Pd3V2S8 (P-3m1) | PET-MAD-S 1.6+D3(BJ) (machine-learned potential) (remark: doubtful: it relaxed to a cell whose proportions differ from the given one's by over 8%) | shear modulus (Hill average): 10.72 GPa | Young's modulus (Hill average): 28.60 GPa | elastic constant C11: 39.98 GPa | elastic constant C12: 16.83 GPa | elastic constant C13: 23.73 GPa | elastic constant C33: 57.83 GPa
ZrNbAlC (P-3m1) | MACE-MPA-0 (machine-learned potential) | shear modulus (Hill average): 84.04 GPa | Young's modulus (Hill average): 209.6 GPa | elastic constant C11: 241.8 GPa | elastic constant C12: 85.86 GPa | elastic constant C13: 83.45 GPa | elastic constant C33: 254.2 GPa
tetragonal Ga₃V (No. 139) | PET-OMat-S (machine-learned potential) | shear modulus (Hill average): 65.87 GPa | Young's modulus (Hill average): 165.4 GPa | elastic constant C11: 193.9 GPa | elastic constant C12: 106.2 GPa | elastic constant C13: 53.60 GPa | elastic constant C33: 203.4 GPa
monoclinic Pt₅FePd (No. 8) | EAM (force field) | shear modulus (Hill average): 68.50 GPa | Young's modulus (Hill average): 189.6 GPa | highest zone-centre vibration of the computed cell: 222.1 cm⁻¹ | Poisson's ratio (Hill average): 0.384 | longitudinal speed of sound in a polycrystal: 4.385 km/s | transverse speed of sound in a polycrystal: 1.906 km/s